Q: What does DFT-PBE give for Si₂TiW [No. 26] (ε_[001] = -2%, uniaxial)?
A: The DOS within ~0.2 eV of EF is 0.673 states/eV per atom.

Task: estimate the SevenNet-l3i5 (machine-learned potential) result for ordered Ca₃Sn₀.₅Ge₀.₅O [No. 123] (ε_biax = -1.2% in the (001) plane).
Answer: E(ε) − E(0) 2.216 meV atom⁻¹ and mean in-plane normal stress in the tension-positive convention -1.377 GPa

Q: What does DFT-PBE give for Li₂NiO₄Zr [No. 12]?
A: The hole effective mass mh* harmonically averaged over directions is 1.404 m0 and the largest atomic spin magnetic moment is 1.515 Bohr magnetons.

Q: What does DFT-PBEsol give for TaWN2 [Pmm2] (-1.5% biaxial strain in the (001) plane)?
A: The DOS within ~0.4 eV of EF is 0.380 states/eV per atom.